NbSSe [P-3m1], P-3m1-ordered, unlike-pair fraction 10% | r²SCAN (remark: doubtful: it includes the strain energy of another functional's geometry) | energy difference ΔE with respect to the P-6m2 arrangement having 30% dissimilar-atom pairs -9.140 meV/atom
VPtSSe3 [P3m1], -0.8% biaxial strain parallel to (0001) | PBE+D3(BJ) | total magnetic moment per atom 0.19 μ_B/atom
ordered K0.5Li0.5TaO3 [Pmm2] | LDA | average volume per atom 12.3 Å³/atom
CrVO3 [R32] | revTPSS | calculated minimum direct band gap 0.147 eV
Ca2Sc2O5 [Ima2] | PBE | calculated bandgap energy 3.65 eV
VGeSi [F222], +1.6% biaxial strain parallel to (010) | PET-OMat-S (machine-learned potential) | average volume per atom 14.1 Å³/atom
ordered Mg0.5Hg0.5Te [P3m1] | r2SCAN+D4 | minimum optical phonon frequency ω_min at the Γ point (imaginary modes negative) 26.38 1/cm
BaCdSe2 [R-3m], under an applied pressure of 6 GPa | PBE | cell parameter a 4.303 Å | lattice constant c 20.02 Å | crystallographic density D_x 6.329 g/cm3 | mean nearest-neighbour distance 2.928 Å